Crystal & Space group & Functional & Formation energy [eV per atom] & experimental value \\
\hline
PbO & Cmcm & r2SCAN & -1.2 & PbO (phase not stated): formation enthalpy = -217.32 kJ/mol, or -1.1262 eV/atom (298.15 K) \\